Relaxed structures from a DFT study of interstitial Zr at the 30° Shockley partial in Si (Fd-3m)

They can include metastable forms and reference structures, such as a clean host or a free molecule. Learned potentials proposed many of the starting structures, and made any amorphous part.

The defect in the dipole's cell (Si576Zr), relaxed in r2SCAN:
577
Lattice="20.5541 -18.8822 0.9265 19.5229 18.8822 -0.7957 0 0 15.3992" pbc="T T T"
Si 11.998 9.027 -0.308
Si 27.569 9.823 -0.266
Si 25.377 6.682 -0.178
Si 25.361 9.028 -0.186
Si 14.238 9.81 -0.197
Si 14.268 12.177 -0.174
Si 16.55 3.532 -0.083
Si 23.22 3.534 -0.072
Si 16.501 5.889 -0.148
Si 23.17 5.887 -0.126
Si 18.726 6.669 -0.122
Si 18.709 9.025 -0.137
Si 20.932 9.809 -0.135
Si 20.943 12.165 -0.106
Si 16.509 12.955 -0.113
Si 23.162 12.952 -0.134
Si 23.199 15.308 -0.069
Si 21.014 2.742 -0.045
Si 16.571 15.314 -0.041
Si 18.812 16.108 -0.02
Si 12.381 -0.412 0.14
Si 18.912 -0.398 0.085
Si 14.552 0.388 0.069
Si 21.115 0.388 0.067
Zr 30.355 -1.089 0.23
Si 12.424 -2.78 0.265
Si 25.754 -2.754 0.255
Si 28.072 -6.663 0.408
Si 10.291 -6.036 0.433
Si 10.287 -3.728 0.434
Si 30.333 -5.923 0.533
Si 8.051 -6.727 0.553
Si 30.456 -3.585 0.647
Si 5.883 -2.772 0.668
Si 5.957 -0.391 0.845
Si 32.706 -2.752 0.887
Si 3.793 0.412 0.935
Si 32.827 -0.35 1.126
Si 39.559 -0.407 1.064
Si 37.369 0.398 1.106
Si 4.067 2.766 1.159
Si 6.335 3.532 1.242
Si 6.378 5.896 1.319
Si 33.107 3.583 1.422
Si 33.126 5.928 1.469
Si 8.628 6.647 1.522
Si 28.7 6.711 1.606
Si 28.689 9.05 1.629
Si 10.886 9.824 1.599
Si 9.189 -0.625 1.715
Si 10.951 2.694 1.681
Si 30.896 2.831 1.681
Si 13.138 5.878 1.685
Si 26.501 5.898 1.73
Si 15.361 9.03 1.741
Si 24.254 9.804 1.749
Si 13.175 3.515 1.764
Si 26.538 3.545 1.77
Si 19.842 5.882 1.812
Si 15.369 6.668 1.761
Si 22.058 6.667 1.8
Si 22.039 9.019 1.787
Si 17.593 9.811 1.785
Si 17.613 12.17 1.814
Si 24.256 12.152 1.773
Si 19.842 12.955 1.828
Si 24.472 0.391 1.944
Si 17.678 2.744 1.865
Si 24.343 2.744 1.85
Si 19.894 3.528 1.869
Si 19.895 15.313 1.899
Si 22.12 16.11 1.88
Si 15.597 -0.401 2.043
Si 22.267 -0.4 1.984
Si 28.623 -0.365 2.011
Si 11.248 0.367 2.037
Si 17.8 0.391 2.006
Si 17.968 -16.115 2.086
Si 20.193 -15.318 2.072
Si 20.242 -12.961 2.146
Si 20.175 -3.537 2.115
Si 15.725 -2.756 2.128
Si 22.391 -2.753 2.122
Si 15.816 -12.169 2.197
Si 22.472 -12.176 2.165
Si 15.819 -9.817 2.225
Si 22.489 -9.816 2.196
Si 18.035 -9.031 2.19
Si 24.722 -9.035 2.246
Si 18.014 -6.677 2.178
Si 24.712 -6.67 2.226
Si 13.572 -5.909 2.24
Si 20.231 -5.892 2.17
Si 13.528 -3.555 2.191
Si 26.917 -3.516 2.215
Si 11.388 -9.069 2.345
Si 26.945 -5.88 2.311
Si 9.173 -2.885 2.326
Si 30.828 0.57 2.344
Si 29.204 -9.852 2.41
Si 11.377 -6.731 2.368
Si 29.152 -2.701 2.398
Si 31.467 -6.682 2.501
Si 6.946 -5.957 2.498
Si 6.965 -3.618 2.543
Si 33.713 -5.906 2.67
Si 7.26 0.366 2.694
Si 33.812 -3.541 2.791
Si 36.054 -2.768 2.834
Si 2.724 -0.404 2.854
Si 0.534 0.401 2.904
Si 36.231 -0.403 2.998
Si 34.044 0.416 3.084
Si 7.48 2.707 3.149
Si 34.196 2.78 3.308
Si 32.028 6.709 3.417
Si 9.75 3.433 3.538
Si 9.755 5.824 3.481
Si 29.787 6.024 3.545
Si 12 9.02 3.55
Si 29.784 3.717 3.555
Si 11.992 6.642 3.587
Si 27.584 9.807 3.582
Si 14.318 2.735 3.73
Si 27.635 2.806 3.714
Si 16.495 5.884 3.702
Si 23.181 5.884 3.721
Si 18.72 6.667 3.728
Si 25.391 6.675 3.666
Si 18.708 9.024 3.712
Si 25.369 9.026 3.66
Si 14.237 9.811 3.657
Si 20.932 9.81 3.714
Si 14.261 12.181 3.683
Si 20.95 12.167 3.741
Si 16.503 12.957 3.742
Si 23.171 12.957 3.712
Si 21.024 2.742 3.802
Si 16.542 3.526 3.768
Si 23.232 3.529 3.775
Si 16.577 15.317 3.83
Si 23.221 15.313 3.776
Si 18.808 16.109 3.844
Si 18.953 -0.397 3.922
Si 25.509 -0.398 3.926
Si 14.439 0.385 3.949
Si 21.155 0.39 3.904
Si 27.668 0.45 3.947
Si 21.278 -16.114 3.99
Si 16.885 -15.313 4.036
Si 23.52 -15.32 4.017
Si 19.054 -2.751 4.028
Si 12.228 -0.43 4.046
Si 16.916 -12.958 4.105
Si 23.577 -12.96 4.093
Si 19.136 -12.171 4.08
Si 19.146 -9.815 4.111
Si 21.37 -9.032 4.117
Si 21.351 -6.675 4.104
Si 16.902 -5.894 4.104
Si 23.577 -5.894 4.135
Si 16.847 -3.542 4.053
Si 23.528 -3.537 4.067
Si 12.416 -2.776 4.121
Si 25.752 -2.746 4.107
Si 25.819 -12.186 4.161
Si 12.509 -9.84 4.24
Si 25.845 -9.818 4.185
Si 14.713 -9.034 4.16
Si 14.693 -6.684 4.153
Si 28.086 -9.039 4.305
Si 28.097 -6.66 4.262
Si 10.247 -5.918 4.29
Si 10.228 -3.557 4.297
Si 30.367 -3.464 4.33
Si 8.049 -6.728 4.404
Si 30.338 -5.851 4.378
Si 5.925 -2.791 4.51
Si 6.138 -0.429 4.632
Si 32.643 -2.73 4.674
Si 3.931 0.393 4.738
Si 30.886 0.582 4.771
Si 39.476 -0.402 4.935
Si 32.965 -0.396 5.012
Si 37.272 0.401 4.986
Si 4.086 2.757 4.998
Si 6.349 3.521 5.075
Si 6.387 5.89 5.16
Si 33.123 3.61 5.255
Si 33.134 5.948 5.323
Si 30.92 2.853 5.383
Si 8.633 6.647 5.367
Si 10.879 9.836 5.444
Si 10.924 2.68 5.546
Si 13.13 5.866 5.541
Si 28.697 6.72 5.508
Si 28.689 9.057 5.505
Si 13.16 3.499 5.62
Si 26.527 3.56 5.645
Si 26.495 5.911 5.594
Si 15.363 6.66 5.612
Si 22.06 6.666 5.644
Si 15.36 9.023 5.59
Si 22.039 9.019 5.633
Si 17.593 9.806 5.634
Si 24.252 9.805 5.592
Si 24.253 12.151 5.623
Si 17.682 2.745 5.71
Si 24.335 2.748 5.713
Si 19.896 3.529 5.714
Si 19.844 5.883 5.657
Si 17.617 12.165 5.66
Si 19.846 12.954 5.674
Si 19.911 15.312 5.745
Si 22.134 16.111 5.722
Si 15.63 -0.402 5.847
Si 28.962 -0.383 5.758
Si 17.825 0.393 5.826
Si 24.433 0.394 5.848
Si 17.952 -16.116 5.948
Si 20.182 -15.319 5.929
Si 22.239 -0.402 5.862
Si 20.234 -12.961 5.999
Si 15.823 -12.159 6.045
Si 22.465 -12.173 6.018
Si 22.486 -9.814 6.046
Si 18.038 -9.027 6.042
Si 18.013 -6.674 6.032
Si 20.23 -5.891 6.022
Si 13.533 -3.559 6.039
Si 20.174 -3.537 5.966
Si 15.728 -2.756 5.968
Si 22.39 -2.754 5.973
Si 11.094 0.348 5.986
Si 15.822 -9.81 6.077
Si 24.72 -9.034 6.097
Si 24.713 -6.671 6.075
Si 13.576 -5.911 6.083
Si 26.916 -3.517 6.071
Si 11.389 -9.072 6.17
Si 11.38 -6.735 6.169
Si 26.948 -5.883 6.155
Si 29.156 -2.712 6.165
Si 29.204 -9.852 6.257
Si 31.451 -6.665 6.339
Si 9.149 -2.875 6.303
Si 6.941 -5.96 6.351
Si 6.95 -3.623 6.421
Si 33.696 -5.899 6.525
Si 33.741 -3.53 6.614
Si 2.775 -0.401 6.643
Si 7.101 0.395 6.643
Si 36.005 -2.765 6.679
Si 0.578 0.401 6.702
Si 36.155 -0.399 6.914
Si 9.148 -0.623 6.958
Si 33.948 0.424 7.023
Si 7.452 2.726 7.019
Si 34.158 2.784 7.162
Si 9.748 5.831 7.334
Si 32.028 6.715 7.271
Si 9.735 3.443 7.393
Si 29.848 3.539 7.392
Si 29.83 5.902 7.389
Si 11.987 6.648 7.436
Si 11.996 9.027 7.394
Si 27.569 9.825 7.434
Si 25.372 6.693 7.514
Si 25.358 9.036 7.508
Si 14.236 9.81 7.502
Si 14.264 12.177 7.523
Si 14.332 2.734 7.577
Si 27.653 2.771 7.557
Si 16.55 3.532 7.616
Si 23.217 3.535 7.628
Si 16.501 5.888 7.551
Si 23.169 5.888 7.573
Si 18.726 6.668 7.576
Si 18.71 9.024 7.561
Si 20.933 9.808 7.563
Si 20.946 12.164 7.591
Si 16.506 12.953 7.584
Si 23.164 12.953 7.563
Si 23.206 15.308 7.629
Si 25.621 -0.397 7.748
Si 27.828 0.422 7.679
Si 21.011 2.744 7.653
Si 16.569 15.312 7.658
Si 18.812 16.108 7.68
Si 21.29 -16.114 7.832
Si 12.381 -0.412 7.84
Si 18.909 -0.398 7.783
Si 14.552 0.388 7.769
Si 21.112 0.391 7.765
Si 16.862 -15.317 7.893
Si 23.531 -15.322 7.857
Si 23.582 -12.963 7.936
Si 19.131 -12.174 7.933
Si 16.835 -3.539 7.902
Si 23.529 -3.535 7.916
Si 19.041 -2.751 7.875
Si 16.909 -12.96 7.958
Si 25.824 -12.192 8.005
Si 19.145 -9.817 7.962
Si 25.846 -9.822 8.032
Si 14.707 -9.036 8.012
Si 21.37 -9.032 7.968
Si 14.682 -6.686 8.006
Si 21.354 -6.675 7.953
Si 16.892 -5.893 7.956
Si 23.58 -5.893 7.983
Si 12.424 -2.78 7.964
Si 25.756 -2.747 7.958
Si 12.493 -9.821 8.093
Si 28.089 -6.659 8.111
Si 10.292 -6.037 8.133
Si 10.287 -3.728 8.134
Si 28.085 -9.04 8.154
Si 30.325 -5.836 8.221
Si 30.328 -3.444 8.166
Si 8.052 -6.726 8.253
Si 5.888 -2.772 8.367
Si 32.604 -2.722 8.537
Si 5.961 -0.391 8.536
Si 3.799 0.412 8.623
Si 39.56 -0.406 8.752
Si 37.368 0.398 8.797
Si 4.069 2.766 8.856
Si 6.336 3.532 8.94
Si 32.828 -0.38 8.965
Si 6.379 5.897 9.018
Si 33.116 3.605 9.133
Si 33.134 5.945 9.177
Si 8.628 6.649 9.22
Si 28.7 6.717 9.31
Si 28.69 9.055 9.331
Si 10.877 9.843 9.289
Si 9.188 -0.625 9.413
Si 10.951 2.694 9.381
Si 30.91 2.868 9.365
Si 13.139 5.878 9.385
Si 26.493 5.927 9.422
Si 15.361 9.03 9.439
Si 24.252 9.809 9.446
Si 13.175 3.515 9.464
Si 26.526 3.584 9.462
Si 19.841 5.883 9.511
Si 15.369 6.668 9.46
Si 22.057 6.668 9.499
Si 22.039 9.021 9.486
Si 17.594 9.809 9.483
Si 17.615 12.168 9.509
Si 24.256 12.156 9.471
Si 19.845 12.954 9.524
Si 24.466 0.397 9.648
Si 17.677 2.744 9.564
Si 24.341 2.752 9.55
Si 19.892 3.529 9.569
Si 19.902 15.31 9.593
Si 22.126 16.109 9.576
Si 15.595 -0.401 9.743
Si 22.262 -0.397 9.682
Si 28.827 -0.369 9.679
Si 11.248 0.368 9.736
Si 17.799 0.391 9.705
Si 17.967 -16.117 9.788
Si 20.192 -15.319 9.771
Si 20.24 -12.962 9.846
Si 20.166 -3.536 9.807
Si 15.725 -2.755 9.828
Si 22.377 -2.75 9.81
Si 15.822 -12.159 9.9
Si 22.47 -12.177 9.865
Si 15.822 -9.81 9.926
Si 22.487 -9.818 9.896
Si 18.037 -9.027 9.89
Si 24.719 -9.038 9.946
Si 18.014 -6.675 9.878
Si 24.708 -6.676 9.925
Si 13.572 -5.907 9.941
Si 20.23 -5.89 9.868
Si 13.528 -3.554 9.891
Si 26.902 -3.524 9.926
Si 11.389 -9.066 10.047
Si 26.939 -5.887 10.007
Si 9.175 -2.884 10.025
Si 29.128 -2.702 10.02
Si 30.902 0.602 9.963
Si 29.203 -9.85 10.107
Si 11.377 -6.728 10.069
Si 31.451 -6.655 10.181
Si 6.946 -5.956 10.198
Si 6.967 -3.617 10.244
Si 33.704 -5.907 10.366
Si 33.754 -3.545 10.444
Si 7.258 0.367 10.392
Si 36.023 -2.776 10.516
Si 2.741 -0.405 10.54
Si 0.558 0.401 10.584
Si 36.306 -0.421 10.715
Si 34.14 0.381 10.808
Si 7.48 2.707 10.848
Si 34.204 2.759 11.005
Si 32.031 6.715 11.122
Si 9.75 3.434 11.237
Si 9.755 5.826 11.18
Si 29.792 6.024 11.246
Si 11.998 9.028 11.239
Si 29.795 3.716 11.254
Si 11.991 6.648 11.282
Si 27.584 9.808 11.284
Si 14.318 2.735 11.431
Si 27.626 2.845 11.386
Si 16.495 5.884 11.402
Si 23.179 5.888 11.421
Si 18.721 6.667 11.428
Si 25.385 6.69 11.363
Si 18.708 9.025 11.411
Si 25.366 9.036 11.359
Si 14.236 9.813 11.353
Si 20.932 9.81 11.414
Si 14.263 12.182 11.376
Si 20.949 12.167 11.44
Si 16.506 12.952 11.436
Si 23.171 12.956 11.413
Si 27.655 0.505 11.513
Si 21.022 2.745 11.501
Si 16.542 3.526 11.469
Si 23.228 3.534 11.475
Si 16.57 15.31 11.509
Si 23.222 15.313 11.475
Si 18.807 16.107 11.529
Si 18.95 -0.396 11.621
Si 25.516 -0.389 11.621
Si 21.152 0.392 11.602
Si 21.283 -16.114 11.687
Si 16.887 -15.317 11.738
Si 23.523 -15.318 11.715
Si 19.054 -2.75 11.727
Si 12.227 -0.43 11.746
Si 14.439 0.385 11.65
Si 16.918 -12.961 11.806
Si 23.579 -12.96 11.792
Si 19.137 -12.173 11.781
Si 19.145 -9.816 11.811
Si 21.368 -9.033 11.817
Si 21.348 -6.676 11.803
Si 16.903 -5.893 11.804
Si 23.571 -5.893 11.831
Si 16.847 -3.54 11.752
Si 23.5 -3.536 11.753
Si 12.418 -2.776 11.822
Si 25.713 -2.744 11.793
Si 25.821 -12.184 11.86
Si 12.511 -9.835 11.943
Si 25.845 -9.817 11.884
Si 14.715 -9.03 11.862
Si 14.694 -6.681 11.854
Si 28.086 -9.036 12.003
Si 28.094 -6.656 11.959
Si 10.247 -5.915 11.991
Si 10.228 -3.555 11.998
Si 30.341 -3.435 11.993
Si 8.049 -6.727 12.106
Si 30.331 -5.828 12.068
Si 5.925 -2.79 12.21
Si 6.137 -0.428 12.332
Si 32.637 -2.741 12.368
Si 3.93 0.394 12.438
Si 30.953 0.582 12.427
Si 39.539 -0.409 12.623
Si 33.021 -0.415 12.71
Si 37.361 0.395 12.671
Si 4.087 2.758 12.697
Si 6.35 3.522 12.774
Si 6.388 5.891 12.86
Si 33.128 3.594 12.953
Si 33.138 5.936 13.022
Si 30.928 2.835 13.085
Si 8.634 6.649 13.066
Si 10.882 9.839 13.138
Si 10.924 2.68 13.246
Si 13.129 5.868 13.238
Si 28.698 6.715 13.209
Si 28.69 9.053 13.205
Si 28.906 -0.367 13.296
Si 13.159 3.501 13.318
Si 26.522 3.58 13.325
Si 26.49 5.923 13.287
Si 15.362 6.661 13.311
Si 22.06 6.667 13.345
Si 15.359 9.024 13.288
Si 22.038 9.02 13.334
Si 17.593 9.807 13.334
Si 24.252 9.803 13.297
Si 24.252 12.15 13.326
Si 17.683 2.745 13.41
Si 24.336 2.751 13.409
Si 19.897 3.53 13.415
Si 19.844 5.884 13.358
Si 17.617 12.166 13.359
Si 19.846 12.954 13.374
Si 19.904 15.312 13.439
Si 22.13 16.111 13.42
Si 15.631 -0.402 13.548
Si 17.826 0.393 13.527
Si 24.43 0.397 13.537
Si 17.966 -16.119 13.644
Si 20.189 -15.317 13.627
Si 22.237 -0.399 13.558
Si 20.239 -12.96 13.698
Si 15.824 -12.162 13.745
Si 22.467 -12.173 13.717
Si 22.486 -9.814 13.746
Si 18.037 -9.028 13.742
Si 18.013 -6.675 13.732
Si 20.23 -5.891 13.722
Si 13.535 -3.558 13.74
Si 20.172 -3.537 13.666
Si 26.854 -3.517 13.737
Si 15.731 -2.756 13.67
Si 22.385 -2.752 13.671
Si 29.016 -2.638 13.716
Si 11.092 0.348 13.687
Si 15.822 -9.812 13.776
Si 24.718 -9.034 13.796
Si 24.708 -6.672 13.771
Si 13.577 -5.91 13.783
Si 26.94 -5.88 13.848
Si 11.389 -9.07 13.871
Si 11.38 -6.733 13.87
Si 29.205 -9.849 13.955
Si 31.463 -6.658 14.017
Si 9.147 -2.874 14.004
Si 6.94 -5.959 14.052
Si 6.948 -3.622 14.122
Si 33.709 -5.898 14.224
Si 33.761 -3.53 14.306
Si 7.096 0.395 14.347
Si 36.025 -2.767 14.364
Si 2.783 -0.402 14.351
Si 0.59 0.4 14.412
Si 36.255 -0.411 14.575
Si 9.145 -0.622 14.66
Si 34.073 0.394 14.673
Si 7.451 2.726 14.719
Si 34.171 2.762 14.855
Si 9.748 5.831 15.033
Si 32.026 6.709 14.965
Si 9.734 3.443 15.093
Si 29.855 3.519 15.094
Si 29.832 5.888 15.089
Si 11.987 6.648 15.134
Si 27.648 2.786 15.227
Si 27.795 0.447 15.321
Si 14.332 2.735 15.276
Si 25.615 -0.408 15.434
Si 21.293 -16.114 15.532
Si 16.865 -15.321 15.588
Si 23.533 -15.322 15.557
Si 23.583 -12.963 15.636
Si 19.133 -12.174 15.631
Si 16.84 -3.539 15.604
Si 23.526 -3.533 15.617
Si 19.046 -2.752 15.58
Si 16.912 -12.964 15.656
Si 25.825 -12.192 15.705
Si 19.146 -9.817 15.662
Si 25.844 -9.823 15.731
Si 14.706 -9.038 15.711
Si 21.37 -9.031 15.668
Si 14.683 -6.687 15.706
Si 21.355 -6.674 15.653
Si 16.893 -5.894 15.656
Si 23.581 -5.89 15.683
Si 12.493 -9.825 15.791
Si 28.084 -9.045 15.854
